Computed values

- bare (-111) surface of monoclinic HfO2, F atom (bonded to C, and to Hf of the surface) of intact adsorbed hexafluoroacetylacetone (enol), coverage 0.76 per nm²: r²SCAN on r²SCAN+rVV10 geometries (remark: at best metastable, as a reacted form is lower) ground-state QTAIM charge of F -0.68 e, Q_Bader of F (final state, incl. core-hole charge) 0.04 e, ΔN_Bader of the adsorbate (core-hole state minus ground state, overestimates charge transfer) 0.12
- the 180° domain wall on (11-20) in wurtzite Zn0.750Mg0.250O, the armchair inversion boundary, one random arrangement of 240 sites: HSE06 on r²SCAN+rVV10 geometries (remark: not checked against measurements) EDW 156 mJ/m², average Peierls-type barrier for one-step motion of a flat domain wall 119 mJ/m²
- alpha-quartz SiO2 (P3221), F on O's site next to a vacancy of Si, charge -2, spin 1/2, about C1 symmetry: PBEsol on HSE06 geometries (remark: HSE06, which gave the structure, may spread the hole too far) sum of F atomic spin populations 0.00 electrons, sum of O atomic spin populations 0.97 electrons, sum of Si atomic spin populations 0.03 electrons
- dissociation of Al(CH3CH(CH2)CH3)2I* into Al(CH3CH(CH2)CH3)2* and I* on Al-terminated γ-TiAl(110): r²SCAN+rVV10//rev-vdW-DF2 (remark: the same calculation in rev-vdW-DF2 missed its lab check; only an estimate, as no saddle converged; the slab's lower magnetic state isn't used) reaction barrier measured from the adsorbed reactant 0.06 eV, transition-state energy relative to the gas-phase reactant -1.62 eV
- Cl at the coincidence interface of Ir(111) with O-terminated α-quartz SiO2(0001), one solute atom per 0.83 nm², matched at 13:4 surface cells, rotated by 13.9°, SiO2 strained by -0.4% and -0.4%: GGA-PBEsol (remark: not checked against measurements; an idealized interface, with no sites tried inside the SiO2; the partner has distorted) solute binding energy at the most stable site relative to a substitutional site in bulk Ir, negative if bound -4.00 eV
- Al5Mo (R-3c), paired Al and Mo vacancies: r²SCAN (remark: this method missed its lab check on diffusion in compounds; a lower path may exist; uses lower magnetic states in which it wasn't relaxed) Em in the basal plane 3.71 eV, activation energy for diffusion in the basal plane (formation + migration), stoichiometric crystal at 300 °C 5.76 eV
- bare (0001) surface of α-Al2O3, surface Al atom (bonded to 5 O; 1.5 Å below the adsorbate-free surface's top heavy atom) beside intact adsorbed WF6, coverage 0.73 per nm²: r²SCAN ΔSCF on r²SCAN+rVV10 geometries (remark: its lab check passed, but had no case like this; partly dissociated, with a bond stretched by over 18%; its calibration, in a metal, may not carry over; at best metastable, as a reacted form is lower; a bond of the surface opens) Al 2p3/2 core-electron binding energy (CEBE) from the adsorbate-free substrate's vacuum level on a scale anchored to one measured line 78.91 eV
- H-terminated Si(110) (apart from the reaction site), band of the rock of CH3 bonded to Si (mixed with the wag of SiH2 bonded to C and Si; the higher in wavenumber of 2 such; 2 modes per cell) at the reacting site after the step SiH3CH3(g) → SiH2CH3* + H* (at two bonded surface atoms (bare Si and bare Si)), 1.3 nm² cell: r²SCAN+rVV10 (remark: the product may have lower forms) harmonic frequency ω of the band's lowest-frequency mode 867 cm⁻¹, max. harmonic freq. in the band 885 cm⁻¹, harmonic wavenumber for polarization perpendicular to the surface 868 cm⁻¹, ν̃_harm for in-plane polarised light 875 cm⁻¹